Calculated properties

Task: estimate the ωB97M-V//ωB97X-D3(BJ) result for gaseous WO2(NEtMe) (name: (ethylmethylamido)dioxotungsten) (remark: not checked against measurements).
Answer: adiabatic ionisation potential (AIP) for forming the rearranged cation 8.11 eV

Task: estimate the PBEsol result for F at the Mo(110)/Ru(0001) coincidence interface (one solute atom per 1.05 nm², matched at 15:16 surface cells, rotated by 24.7°, Ru strained by 3% and 0.9%) (remark: the same calculation in r2SCAN missed its lab check; an idealized interface, with no sites tried inside the Ru).
Answer: Rice-Wang strengthening energy per solute atom (positive = strengthening, negative = embrittling), solute remaining on the Mo surface -3.90 eV

Q: What does RPBE//rev-vdW-DF2 give for the dissociation of adsorbed CHCHC into adsorbed CCHC and H on Ru(0001) (remark: not checked against measurements)?
A: The reaction energy relative to isolated adsorbed species, without coadsorbate interactions is 0.14 eV.

Task: estimate the PBEsol result for the densely packed step exposing a triangular microfacet (step B) on the (111) facet of Ni1 Si2 (fluorite structure, unreconstructed, terrace ending in a whole Si-Ni-Si layer, one layer high, from the vicinal (221) surface with terraces 11.0 Å wide, lowest-energy edge termination in PBEsol at midway chemical potentials, whose least coordinated atom is Ni with 6 neighbours, stoichiometric, mean over the Si atoms with 6 neighbours within 2.80 Å).
Answer: atomic shift from the bulk-truncated position perpendicular to the vicinal plane (positive toward the vacuum) -0.15 Å and average bond length change relative to bulk -1.8 %

Q: What does transition-state theory on ωB97M-V//r2SCAN+rVV10 give for the reaction O-H* + HfCp2Cl2 → O-Hf(C5H5)Cl2* + CpH (HfCp2Cl2 = dichlorobis(cyclopentadienyl)hafnium) on amorphous HfO2 with 6.7 OH per nm² (1.19 nm² cell, gas at 10 Pa) (remark: r2SCAN+rVV10 missed its lab check on sticking probabilities; one patch of a glass that a learned potential made; with estimated vibrations)?
A: The log₁₀ of the net reaction rate per surface site (s⁻¹) at 150 °C, side reactions ignored is 1.4, the log₁₀ of the net reaction rate per surface site (s⁻¹) at 250 °C, side reactions ignored is 3.0, the log₁₀ of the net reaction rate per surface site (s⁻¹) at 350 °C, side reactions ignored is 2.4 and the log₁₀ of the net reaction rate per surface site (s⁻¹) at 450 °C, side reactions ignored is 1.8.

Q: What does rev-vdW-DF2//r2SCAN+rVV10 give for the reaction SiH3Cl(g) → SiH2Cl* + H* (dissociative adsorption) at neighbouring atoms of two dimers in one row (bare Si and bare Si) on adsorbate-free Si(001)-(2×1) (2.36 nm² cell) (remark: r2SCAN+rVV10 missed its lab check on barriers; the path was followed in a higher electronic state)?
A: The activation energy from the adsorbed state is 0.31 eV, the saddle-point energy relative to the separated reactants is -0.11 eV and the barrier for the reverse reaction is 1.77 eV.

Q: What does LAK give for AlB2-type ZrB2 (r2SCAN structure)?
A: The ballistic-limit conductance per cross-sectional area, current crossing the (0001) plane is 0.314 ×10¹⁵ S/m², the ballistic-limit conductance per cross-sectional area, current crossing the (10-10) plane is 0.336 ×10¹⁵ S/m², the ballistic-limit conductance per cross-sectional area, current crossing the (11-20) plane is 0.338 ×10¹⁵ S/m² and the ballistic-limit conductance per cross-sectional area, current crossing the (10-11) plane is 0.336 ×10¹⁵ S/m².

Q: What does PBEsol + Landauer transport give for Sn_Mo at the (112)[1-10] STGB in C11b MoSi2 (2.44 solute atoms per nm²) (remark: the same calculation in r2SCAN missed its lab check on pure metals' clean boundaries; may not be converged; sensitive to the cell, as the crystal has few channels)?
A: The excess specific resistance relative to the clean boundary is -3.3 fΩ m², the area-specific resistance is 10.4 fΩ m², the average probability of electron reflection is 60.0 % and the G/A (Landauer) is 0.05778 ×10¹⁵ S/m².

Q: What does HSE06 on r2SCAN geometries give for rhombohedral InGaZnO4 (R3m) with Y substituting for 25% of the In (3.1×10²¹ dopants per cm³) (crystal with Ga and Zn in separate layers, periodic array of neutral dopants, at the undoped r2SCAN lattice, no spin-orbit coupling) (remark: not checked against measurements)?
A: The impurity scattering potential for electrons (rms matrix element times cell volume) at q = 1.12 Å⁻¹ and 2.69 eV from the conduction band edge is 15 eV Å³.

Task: estimate the LAK on r2SCAN geometries result for a Ga atom (bonded to 4 O; 3.35 Å from the defect) at interstitial H (charge -1; as H on metal; nearest metals Zn at 1.6 Å, Zn at 1.7 Å, Ga at 2.8 Å, Zn at 3.3 Å and Ga at 3.3 Å) in amorphous mixed oxide of indium, gallium and zinc in the atomic proportions 2:1:2 (remark: such values missed their lab check; a learned potential made the glass; usually not the lowest form at this charge; the sign means little, as η is near 1).
Answer: ⁷¹Ga C_Q -12.2 MHz

Task: estimate the HSE06 on r2SCAN geometries result for a Zn atom (bonded to 4 O at 1.89 to 2.05 Å) in amorphous mixed oxide of indium, gallium and zinc in the atomic proportions 1:3:6 (defect-free, quenched sample 3) (remark: such values missed their lab check; a learned potential made the glass).
Answer: C_Q(⁶⁷Zn) 15.6 MHz

Q: What does ωB97M-V//ωB97X-D3(BJ) give for loss of Cl⁺ from gas-phase BClI⁺ leaving neutral BI (remark: not checked against measurements)?
A: The D(0 K) is 9.73 eV.

Task: estimate the RPBE//r2SCAN+rVV10 result for the etch reaction InF3(s) + 3 Hacac(g) → In(acac)3(g) + 3 HF(g) of bulk InF3 crystal [R-3c] (remark: only r2SCAN+rVV10 has a lab check's verdict).
Answer: ΔE_overall per atom removed 1.30 eV

Q: What does ωB97M-V//ωB97X-D3(BJ) give for the gas-phase dissociation MoO2(OMe)⁻ → MoO2 + OCH3⁻ (remark: not checked against measurements)?
A: The D(0 K) is 4.81 eV.

Q: What does r2SCAN+rVV10 give for tetragonal (P42/nmc) HfO2 with Al on 12.5% of the cation sites and compensating vacancies on 3.12% of the O sites, with the dopants filling adjacent cation planes in turn, normal to the polar phase's a axis (stress-free, Hf28Al4O62 cell) (remark: not checked against measurements; the tetragonal cell is distorted, and is tetragonal only on average; the cell is held, and may deform if free)?
A: The average high-frequency dielectric constant ε∞ is 4.52.

Task: estimate the ωB97M-V//ωB97X-D3(BJ) result for the gas-phase dissociative electron attachment e⁻ + MoCp2(OH)2 → MoCp(OH)2⁻ + Cp (remark: not checked against measurements).
Answer: thermodynamic energy threshold E_thr at 0 K 1.54 eV

Task: estimate the r2SCAN+rVV10 result for 1-hexene adsorbed on amorphous Si3N4 with 4.3 NH2 and 4.3 NH per nm² (1.16 nm² cell) (remark: not checked against measurements; one patch of a glass that a learned potential made; the slab has a lower form).
Answer: E_ads of the molecule (negative = bound) -0.65 eV

Q: What does HSE06 give for Au1 Li2 Sn2 [I41/amd, tetragonal] (r2SCAN structure)?
A: The average Fermi velocity is 9.35 ×10⁵ m/s.

Task: estimate the rev-vdW-DF2 result for C [P63/mmc, hexagonal] (graphitic structure, in tension along [2-1-10], other stresses relaxed).
Answer: true tensile stress at 27.5% strain 116.0 GPa, true tensile stress at 30% strain 116.2 GPa, true tensile stress at 32.5% strain 115.2 GPa, true tensile stress at 35% strain 114.4 GPa and true tensile stress at 37.5% strain 113.2 GPa

Task: estimate the HSE06 on r2SCAN geometries result for an O atom (neighbours Ga at 1.90 Å (which has 4 O), In at 2.20 Å (7 O), In at 2.21 Å (6 O), In at 2.57 Å (6 O); 3.27 Å from the defect) at an O vacancy (charge 0; the missing O was bonded to 2 Ga and 1 Zn; nearest metals Ga at 1.4 Å, Zn at 1.4 Å, Ga at 2.1 Å, Zn at 3.5 Å and Zn at 3.6 Å) in amorphous InGaZnO4 (cooled at 3 K/ps) (remark: such values missed their lab check; a learned potential made the glass).
Answer: C_Q(¹⁷O) 1.50 MHz and electric-field-gradient (EFG) asymmetry η 0.76

Q: What does harmonic transition-state theory on optB88-vdW//rev-vdW-DF2 give for the reaction Co(CH3NC(CH3)NCH2)* → Co* + CH3NC(CH3)NCH2* on Co/Si-terminated CoSi(100) precovered with 6.8 SiCl per nm² (1.17 nm² cell) (remark: the same calculation in rev-vdW-DF2 missed its lab check on clean surfaces' barriers; the layer has a lower arrangement that the search missed; the saddle has no imaginary mode on a rigid slab; the layer rearranges into a lower form than its reference)?
A: The log10 kf(200 °C) in s⁻¹ is 10.1, the log10 kf(300 °C) in s⁻¹ is 10.5 and the log10 kf(400 °C) in s⁻¹ is 10.9.

Task: estimate the r2SCAN+rVV10 result for the reaction O-H* + HfCl4 → O-HfCl3* + HCl on wurtzite CoO(0001) with 5.7 bridging OH per nm² (a model of cobalt's native oxide) (1.40 nm² cell) (remark: other bonds change too).
Answer: length of the Hf-O bond created by the reaction, measured in the product 1.90 Å

Task: estimate the transition-state theory on r2SCAN+rVV10 result for the reaction Hf-O + H2O → Hf-OH + H-O of one molecule with one Hf-O bond in Hf2Si2O5N2 with an amorphous structure (at one 1.89 Å bond picked as typical, with the attacked Hf bonded to 3 O and 2 N, and the leaving O to 1 Si and 1 Hf at an angle of 157° to the bond) (remark: not checked against measurements; a learned potential made the glass; the attacked bond doesn't fully break; no tunnelling or back reaction).
Answer: log10 of the attempt frequency in s⁻¹ at 25 °C, including the zero-point energy factor 12.8, log10 of the attempt frequency in s⁻¹ at 400 °C, including the zero-point energy factor 12.5 and log10 of the attempt frequency in s⁻¹ at 900 °C, including the zero-point energy factor 12.4

Task: estimate the ωB97M-V//ωB97X-D3(BJ) result for the gas-phase dissociative ionization e⁻ + Ga(C5Me5)Me → GaMe + C5Me5⁺ + 2 e⁻ (remark: not checked against measurements).
Answer: thermodynamic energy threshold E_thr at 0 K 7.86 eV